Within PBE+D3(BJ), K5AuCS [R3m] is found to have a DOS near E_F (about ±0.2 eV) of 0.848 states/eV per atom.

Within PBE, Pd2AuIn [Fm-3m] is found to have a DOS near E_F (about ±0.2 eV) of 0.368 states/eV per atom and a ⟨v_F⟩ of 9.256 10⁵ m/s.

MnAuAl4 [I422] was studied in PBE, where its DOS near E_F (about ±0.2 eV) equals 0.412 states/eV per atom and its largest on-site spin moment equals 2.132 μB.

Cu [Fm-3m] was studied in RPBE, where its DOS near E_F (about ±0.2 eV) equals 0.311 states/eV per atom, its ⟨v_F⟩ equals 10.79 10⁵ m/s, its G_VRH equals 45.52 GPa, its modulus of elasticity (Hill average) equals 121.5 GPa, its elastic tensor component C11 equals 153.8 GPa and its elastic tensor component C12 equals 106.7 GPa. In experiments on it, the shear modulus is 45 GPa (fcc), the Young's modulus is 124 GPa (fcc), the C11 is 168 GPa (fcc, single crystal, 298 K) and the C12 is 124.9 GPa (single crystal, extrapolated to 0 K).

TaNbVSi6 [P2] was studied in PBEsol, where its DOS near E_F (about ±0.2 eV) equals 0.429 states/eV per atom.

VPt2Se4Te2 [C2/m] was studied in LDA, where its DOS near E_F (about ±0.2 eV) equals 0.580 states/eV per atom, its spin polarization P close to the Fermi level equals 62.91 % and its largest on-site spin moment equals 1.596 μB.

Pt3PdGe2Si2 [Pm] (under biaxial strain of -0.75% in the (010) plane) was studied in PBE, where its DOS near E_F (about ±0.2 eV) equals 0.262 states/eV per atom.

Within PBEsol, SmCo2Ge2 [I4/mmm] (-1.6% biaxial strain in the (001) plane) is found to have a DOS near E_F (about ±0.2 eV) of 1.933 states/eV per atom, a spin polarization P close to the Fermi level of 74.62 %, a largest on-site spin moment of 5.374 μB, a strain energy E_s of 5.450 meV atom⁻¹ and a mean biaxial stress (tension positive) of -3.369 GPa.

ZrMoCS [P-6m2] was studied in PW91, where its DOS near E_F (about ±0.2 eV) equals 0.511 states/eV per atom.

Si4GeSn3 [P2] (strained +1.5% in shear between [001] and [010]) was studied in PBEsol, where its DOS near E_F (about ±0.2 eV) equals 0.042 states/eV per atom, its strain energy E_s equals 0.816 meV atom⁻¹ and its tangential stress equals 0.692 GPa.

Within AM05, TaWMoP3 [R3] is found to have a DOS near E_F (about ±0.2 eV) of 0.499 states/eV per atom.

CdCu2 [I4/mmm] was studied in PBE, where its DOS near E_F (about ±0.2 eV) equals 0.294 states/eV per atom and its ⟨v_F⟩ equals 10.96 10⁵ m/s.

LiRuIn2 [Fm-3m] (+4.5% (110) biaxial strain, out-of-plane dimension fixed) was studied in r²SCAN, where its DOS near E_F (about ±0.2 eV) equals 0.514 states/eV per atom and its ⟨v_F⟩ equals 6.293 10⁵ m/s.

Si4CGe3 [Amm2] (+1.6% strain along [010], no Poisson relaxation) was studied in PBEsol (remark: doubtful), where its DOS near E_F (about ±0.2 eV) equals 0.133 states/eV per atom.

B2 TiCu [Pm-3m] was studied in revTPSS, where its DOS near E_F (about ±0.2 eV) equals 0.713 states/eV per atom, its ⟨v_F⟩ equals 3.241 10⁵ m/s, its spin polarization P close to the Fermi level equals -9.34 % and its largest on-site spin moment equals 0.611 μB.

Within MS2, CuIn2 [Amm2] (at 2 GPa) is found to have a DOS near E_F (about ±0.2 eV) of 0.384 states/eV per atom.